Within r2SCAN, against HSE06's band edges, Ca on Sr's site in Sr3MoO6 (R-3) is found to have a position of the defect's donor level below E_CBM of 2.86 eV. An interstitial Co atom in scrutinyite (PbO2) was studied in r2SCAN, where its Co binding energy (one added atom) equals 2.77 eV, its relaxation volume of one Co interstitial equals 29.3 Å^3 and its change in total magnetization of the cell upon insertion of one Co atom equals 0.00 μ_B. Ni1 Sc2 Si1 (#38) was studied in r2SCAN, where its G equals 50 GPa and its tensile modulus equals 129 GPa. Within r2SCAN, S6 Sn1 Ta3 (#193) is found to have an atomic volume of 21.2 Å³/atom. Within r2SCAN+rVV10, the (0001) face of Bi3 O1 Se3 (#176) is found to have a specific surface energy of 0.33 J/m2. Zn16Ti7SiO32 (C2/m) was studied in r2SCANh, where its total magnetic moment per atom equals 0.00 μB per atom. Y2Ge2O7 (P21/m) was studied in r2SCAN, where its incompressibility equals 102 GPa. Within r2SCAN+rVV10, As2 Ca2 Cd1 (#36) is found to have a G of 30 GPa and a tensile modulus of 75 GPa. Within r2SCAN, Mn2Ge (P63/mmc) is found to have an incompressibility of 87 GPa. Within r2SCAN+rVV10, Co1 Fe3 Ga1 (#8) is found to have an atomic volume of 11.8 Å³/atom. Within r2SCAN, Ag1 Au1 O2 (#14) is found to have an incompressibility of 79 GPa. Within r2SCAN, F3 H1 In4 O9 Si2 (#7) is found to have a formation energy of -2.34 eV per atom. Ba2 O6 Sr1 Te1 (#148) was studied in HSEsol, where its calculated minimum direct energy gap equals 5.73 eV, its calculated band gap in the presence of spin-orbit coupling equals 5.55 eV, its crystallographic density D_x equals 6.32 g/cc and its signed distance to the hull of all other phases (positive above) equals -42 meV atom⁻¹. Within r2SCAN with independent particles and HSE06's gap, where absorption reaches 1 per μm, MgBeSe2 (I-42d) (gap: HSE06, wavelength: 589, thickness: 500) (remark: 0.59 eV above the gap) is found to have an absorption onset (α = 1 μm⁻¹) of 4.23 eV. Within the study of a molecule's splitting in DFT (r2SCAN, on a path from the gas that only a learned potential relaxed), the (1 1 1) face of C2 Ce1 Ni1 (#38) (remark: on the CeNi side of (111)) is found to have an activation barrier E_a for dissociative adsorption of H2(g) calculated with the r2SCAN functional of 0 eV. The (1 1 0) face of Ir3 Mg1 Sc2 (#65) was studied in r2SCAN, where its electron work function equals 3.87 eV. Dy1 Ga1 O3 (#62) was studied in r2SCAN, where its formation energy equals -3.01 eV per atom. Within r2SCAN, the (01-15) surface of Mg2TeSe (R3m) (remark: may be polar) is found to have a specific surface energy of 0.58 J/m2. The (2 1 1) face of Be1 Ru2 W1 (#225) was studied in r2SCAN, where its specific surface energy equals 3.42 J/m2. Within r2SCAN+rVV10, the (100) surface of Ga2Ge2O7 (P21/c) is found to have a semilocal EA of 5.67 eV and a depth of the valence band maximum below the vacuum level in semilocal DFT of 8.96 eV. In1 Na1 Te2 (#140) was studied in HSE06, where its calculated minimum direct energy gap equals 1.53 eV. Ag1 C6 F5 (#63) was studied in r2SCAN+rVV10, where its crystallographic density D_x equals 3.04 g/cc, its signed distance to the hull of all other phases (positive above) equals 391 meV atom⁻¹ and its E_coh equals 5.14 eV per atom. Within HSE06, F9 Mo1 O1 Sb1 (#14) is found to have a calculated minimum direct energy gap of 5.68 eV. Within RPBE, pyrochlore-type PbTcO3 (compare: mixture) is found to have a RPBE equilibrium volume of 14.63 Å³/atom, a RPBE enthalpy of formation ΔH_f at 0 K of -1.114 eV per atom and a largest atomic magnetic moment calculated with the RPBE functional of 1.37 μ_B. Sc6 Te2 Zn1 (#62) was studied in r2SCAN+rVV10 (remark: the magnetic order is undecided), where its largest atomic magnetic moment equals 0.09 μ_B, its saturation magnetization equals 0.01 T, its modulus of the electron spin polarization P(E_F) equals 0.00 % and its energy of the lowest non-ferromagnetic order relative to the ferromagnetic state equals 1 meV per magnetic atom. Al24VB7N32 (P1) was studied in r2SCAN, where its formation energy equals -1.35 eV per atom. Ge3 Sb1 Th4 (#65) was studied in RPBE, where its E_ads(O) from RPBE equals -1.266 eV. Cu2 Hg1 In2 S5 (#8) was studied in HSE06+D3, where its total magnetic moment per atom equals 0.00 μB per atom. Within DD-r2SCANH with spin-orbit coupling, Zn2SiO4-III is found to have a calculated band gap E_g of 6.59 eV. In experiments on Zn2SiO4 (willemite, R-3), the band gap is 5.4 eV. Within r2SCAN, Co7 Mn1 (#229) is found to have a formation energy of -0.07 eV per atom. Within r2SCAN, an interstitial P atom in Al2 C1 Ta3 (#213) (remark: with the framework broken) is found to have a P binding energy (one added atom) of -4.33 eV. Ge1 Nb1 (#225) (spin polarization neglected) was studied in r2SCAN, where its formation energy equals -0.15 eV per atom.